* Mo at the coincidence interface of Ru(0001) with N-terminated wurtzite AlN(000-1), most stable site, one solute atom per 0.76 nm², matched at 4:3 surface cells, rotated by 30°, AlN strained by 0.5% and 0.5%: r2SCAN (remark: an idealized interface, with no sites tried inside the AlN) r_min(Mo–N) measured from the solute 2.34 Å, r_min(Mo–Ru) measured from the solute 2.59 Å, r_min(Mo–Al) measured from the solute 2.88 Å, net atomic charge of the Mo solute (Bader) 1.09 e, Hirshfeld-projected local moment on the Mo impurity atom 0.00 μB, Voronoi volume VV of solute Mo 13.2 Å³